Simulation summary

Task: estimate the mTASK result for a (100) slab of Ag₄Al₅ in P-1 (film 16.1 angstroms in thickness).
Answer: density of states N(E) averaged over approximately EF ± 0.2 eV 0.263 states/eV per atom

Task: estimate the BLYP result for RuNi2Al3 in P4/mmm.
Answer: density of states N(E) averaged over approximately EF ± 0.2 eV 0.352 states/eV per atom

Task: estimate the DFT-LDA result for a (11-20) slab of CaCu₂As₂ in P-3m1 (film 4.0 angstroms in thickness).
Answer: density of states N(E) averaged over approximately EF ± 0.2 eV 0.603 states/eV per atom

Q: What does HSE06 hybrid DFT give for a (10-10) slab of Sc₃IrO in R-3c (film 5.3 angstroms in thickness)?
A: The density of states N(E) averaged over approximately EF ± 0.2 eV is 0.499 states/eV per atom.

Q: What does HSEsol give for a (0001) film of HfSi2 (about 11 Å thick, with Zr for the outermost Hf) (remark: doubtful)?
A: The density of states N(E) averaged over approximately EF ± 0.2 eV is 0.293 states/eV per atom.

Task: estimate the HSE06 hybrid DFT result for the (010) surface of Sc2Fe2CSn2 in C2/m (6.7 Å film).
Answer: density of states N(E) averaged over approximately EF ± 0.2 eV 0.362 states/eV per atom, spin polarization around the Fermi energy -24.83 % and largest atomic spin magnetic moment 2.858 Bohr magnetons

Q: What does DFT (PBEsol) give for the (010) surface of NbVMo2B4 in Amm2 (6.3 Å film)?
A: The density of states N(E) averaged over approximately EF ± 0.2 eV is 0.698 states/eV per atom.

Q: What does DFT (PBEsol) give for a (001) slab of tetragonal CsO₂ (film 17.9 angstroms in thickness)?
A: The density of states N(E) averaged over approximately EF ± 0.2 eV is 2.254 states/eV per atom.

Task: estimate the HSE06 hybrid DFT result for a (100) slab of Ti₄N₃ in I4/mmm (film 10.4 angstroms in thickness).
Answer: density of states N(E) averaged over approximately EF ± 0.2 eV 0.421 states/eV per atom

Task: estimate the HSE06 hybrid DFT result for the (110) surface of MnCu3Al4 in P4/mmm (6.2 Å film).
Answer: density of states N(E) averaged over approximately EF ± 0.2 eV 0.257 states/eV per atom, spin polarization around the Fermi energy -24.25 % and largest atomic spin magnetic moment 4.132 Bohr magnetons

Q: What does DFT-LDA give for a (001) slab of CoCrP₂ in P2₁/m (film 11.6 angstroms in thickness)?
A: The density of states N(E) averaged over approximately EF ± 0.2 eV is 0.849 states/eV per atom.

Q: What does r2SCAN meta-GGA give for the (10-10) surface of Sr2RhGa6 in P-3m1 (15.6 Å film)?
A: The density of states N(E) averaged over approximately EF ± 0.2 eV is 0.412 states/eV per atom.

Task: estimate the r2SCAN+D3(BJ) result for an isolated sheet of ordered MoSe₀.₅Te₁.₅ in Pm (3-layer-thick film).
Answer: density of states N(E) averaged over approximately EF ± 0.2 eV 0.226 states/eV per atom

Q: What does DFT (PBEsol) give for a (110) slab of NiAu in P4/nmm (film 8.0 angstroms in thickness)?
A: The density of states N(E) averaged over approximately EF ± 0.2 eV is 1.246 states/eV per atom and the largest atomic spin magnetic moment is 0.656 Bohr magnetons.

Task: estimate the rMS-RPBEl result for the (110) surface of LaYInGa in F-43m (5.3 Å film).
Answer: density of states N(E) averaged over approximately EF ± 0.2 eV 1.072 states/eV per atom

Task: estimate the MS-PBEl result for a (100) slab of AuAg₂Sn in I-4m2 (film 8.6 angstroms in thickness).
Answer: density of states N(E) averaged over approximately EF ± 0.2 eV 0.353 states/eV per atom